{"compound": "slab model of the monoclinic HfO2 (-111) surface (P21/c, free-standing, 6 cation layers)", "system": "neodymium doping in the second cation plane, 2 Nd in place of Hf plus 1 O vacancy per 44 Å², bare surfaces", "method": "LDA on r2SCAN+rVV10 geometries", "remark": "the same calculation in r2SCAN+rVV10 missed its lab check", "segregation energy from the film's middle (negative if favorable) [eV per Nd]": -0.404}